When a single Co adatom on Mo(110) with Co in a quarter of its top layer is calculated with RPBE (remark: not checked against measurements; the added element's arrangement is assumed), the Ea for hopping along the fast-diffusion direction is 0.629 eV and the adatom–substrate atom exchange barrier is 0.886 eV.
When a C atom (bonded to 3 C and Ir) of intact adsorbed (1,3-cyclohexadiene)(methylcyclopentadienyl)iridium on Ir(111)-(2×2) with 0.25 ML of O in fcc sites (adsorbed at a surface density of 0.98 × 10¹⁴ per cm²) is calculated with r2SCAN ΔSCF on r2SCAN+rVV10 geometries (remark: not checked against measurements), the core-level C 1s binding-energy shift (relative to C bonded to 3 C and Ir in gaseous Ir(MeCp)(chd), after adding the adsorbate-free surface's work function) is 0.63 eV, the initial-state part of the C 1s shift (relative to C bonded to 3 C and Ir in gaseous Ir(MeCp)(chd), after adding the adsorbate-free surface's work function) is 2.29 eV and the final-state (screening) part of the C 1s shift (relative to C bonded to 3 C and Ir in gaseous Ir(MeCp)(chd), after adding the adsorbate-free surface's work function) is -1.66 eV.
When thermally activated (plasma-free) ALD of RhAl on RhAl(110) exposing both Al and Rh, exposures in the order RhH(PF3)4, AlI3, H2 (doses: 10 Pa for 2 s then 100 Pa for 10 s then 100 Pa for 10 s, with 5 s purges) is calculated with a mean-field microkinetic model on rev-vdW-DF2 (worse than guessing on published processes) (remark: this model missed its lab check; growth from the precursor alone may be false; no growth of RhAl; that may be false, as this functional puts deposition too far uphill; not yet steady), the net Al gain per ALD cycle at a substrate temperature of 300 °C is 0.014 atoms/nm² and the net Rh gain per ALD cycle at a substrate temperature of 300 °C is 0.014 atoms/nm².
When an ordered monolayer of the aminosilane C10H17NSi (O-H* + R-SiMe2(NMe2) → O-SiMe2R* + HNMe2, R = phenyl) on α-quartz SiO2(0001) surface with a geminal silanol density of 9.7 nm⁻² (molecules packed at 3.25 per nm², 2 to a cell) is calculated with rev-vdW-DF2 (remark: not checked against measurements; includes a rearrangement of the surface), the grafting energy per molecule from the vapour onto the ungrafted surface (favourable when negative) is -0.18 eV and the areal reaction energy ΔE/A (uncoated surface and gas as reference, ΔE < 0 favorable) is -0.6 eV/nm².
When the ligand transfer F* + AlCl(CH3)2 → Cl* + AlF(CH3)2, which hands Cl to the added Hf atom (originally bonded to 6 F) on HfF4(100) with one added HfF4 unit (1.52 nm² cell) is calculated with rev-vdW-DF2//r2SCAN+rVV10 (remark: r2SCAN+rVV10 missed its lab check on barriers; a barrierless path may exist; a higher saddle may lie on the way; a lower path may exist), the barrier height measured from the adsorbed state is 0.34 eV, the TS energy relative to separated reactants is -1.10 eV, the reverse barrier from the adsorbed products is 0.51 eV and the effective barrier including desorption, defined as the largest rise from any state to a later state is 1.65 eV.
When gaseous HfOBr2 (name: dibromooxohafnium) is calculated with ωB97X-D3(BJ), the zero-point vibrational energy is 0.110 eV.
We ran HSE06-D3(BJ)//r2SCAN+rVV10 with a ωB97M-V cluster correction on the reaction GeH3SiH3(g) → GeH2SiH3* + H* (dissociative adsorption) at two bonded surface atoms (bare Si and bare Si) on otherwise H-terminated Si(110) (periodic cell with a 1.25 nm² cross section) (remark: r2SCAN+rVV10 missed its lab check on barriers) and found that its intrinsic activation energy (adsorbed state to transition state) is 0.44 eV, its ETS relative to the separated reactants is -0.15 eV, its reverse barrier is 2.50 eV and its effective barrier (largest climb from any state to a later one along the reaction path) is 0.44 eV.
When the ionizing collision of an electron with a free MoBr2(CO) molecule producing MoBr(CO) + Br⁺ + 2e is calculated with B2GP-PLYP-D3(BJ)//ωB97X-D3(BJ) (remark: not checked against measurements), the 0 K thermochemical limit for the reaction is 14.71 eV.
We ran r2SCAN-D4//PBE0-D3(BJ) on the gas-phase reaction AlMe3 + H2S → AlMe2(SH) + CH4 (remark: not checked against measurements; the barrier from the reactants' complex may be much higher) and found that its enthalpy of activation, ΔH‡, at T = 298 K for a single step, with separated reactants as the zero of enthalpy is -6.5 kJ mol⁻¹.
When an O atom (bonded to 2 Si at 1.63 to 1.65 Å with an angle of 120°; 5.2 Å from the defect's centre; 1.9 Å into the Si from the interface) at interstitial H (charge 0; spin moment 1 μB; 0.4 Å into the Si from the interface) in a stack of Si4O5N2/Si(001) interface is calculated with PBEsol ΔSCF on HSE06 geometries (remark: atoms' shifts narrowly missed their lab check; one small model of the interface; the mean of any spin-split line), the O 1s binding energy shift with respect to the same atom without the defect is 0.01 eV.
When Zr migration by the vacancy mechanism in Rh (Fm-3m) (path: the lowest for long-range travel, on Rh's site, paired with a vacancy of Rh) is calculated with RPBE (remark: the same calculation in PBEsol missed its lab check), the ΔP_min, lowest principal value of the transition-state elastic dipole tensor less the orientational average of the ground-state one (P > 0 for expansion) is -2.5 eV, the intermediate principal component of the activation elastic dipole, saddle point minus orientation-averaged ground state (positive if it expands the crystal) is 3.6 eV and the largest principal value of the saddle-point elastic dipole tensor relative to the orientationally averaged ground-state dipole tensor (positive for lattice expansion) is 13.3 eV.
When an O atom (bonded to 3 In and 1 Zn; 3.27 Å from the defect) at an O vacancy (charge 0; the missing O was bonded to 1 In and 3 Zn; nearest metals In at 1.3 Å, Zn at 1.7 Å, Zn at 2.4 Å, Zn at 2.6 Å and Zn at 3.5 Å) in a-In-Zn-O (cation ratio In:Zn = 1:2) is calculated with r2SCAN (remark: such values missed their lab check; a learned potential made the glass), the ¹⁷O quadrupolar coupling constant C_Q is -1.42 MHz and the asymmetry ηQ of the quadrupole coupling tensor is 0.55.
When hydrogen interstitial (H_i) in amorphous In-Zn oxide with In:Zn = 1:5 (charge -1, H coordinated to In at 1.78 Å, nearest-neighbour O of H at 2.61 Å) is calculated with r2SCAN (remark: a learned potential made the glass; this method's wavenumbers just missed their lab check), the frequency of the highest harmonic H mode is 1551 cm-1 and the Bader charge of H is -0.41 e.
When the aqueous conversion of [Al(C5H8NO4)(OH)(H2O)4]⁺ (octahedral, singlet, ligand bound by 1 carboxyl O, protonated at amine N) to [Al(C5H8NO4)(OH)(H2O)3]⁺ (octahedral, singlet, ligand bound by 2 carboxyl O, protonated at amine N) (balanced by liquid water; ligand, in any protonation state: L-glutamate) is calculated with LC-ωPBE-D3(BJ)/SMD//B3LYP-D4 with no outer waters (remark: not checked against measurements), the Gibbs energy change under standard-state conditions at 25 °C is -0.4 kJ mol⁻¹.
When a Ta atom (in Cl4H5HfN3Ta; bonded to 2 N and 4 Cl) of the adsorbed product of the step Hf-N-H* + TaCl5 → Hf-N-TaCl4* + HCl (earlier: HfCl4 binds at N-H and loses Cl as HCl, then NH3 replaces the grafted group's Cl with NH2, releasing HCl (three times)) on β-Si3N4(0001) (6.0 NH2/nm², 6.0 NH/nm²) (adsorbed at a surface density of 0.67 × 10¹⁴ per cm²) is calculated with r2SCAN on r2SCAN+rVV10 geometries (remark: the product may have lower forms), the Bader atomic charge q(Ta) in the electronic ground state is 2.59 e, the Bader charge on core-ionised Ta, counting the hole's positive charge is 2.31 e and the increase in the adsorbate's Bader electron population with the core hole (an overestimate of the charge transfer) is 0.19.
We ran r2SCAN-D4//ωB97X-D3(BJ) on gaseous RuF6⁺ (quartet, cation of: ruthenium hexafluoride) (remark: the doublet is spin-contaminated, so the true gap may differ much; a ground state's spin is unsure; the ion may have a lower form) and found that its electronic energy difference E(doublet) − E(quartet) is 0.00 eV.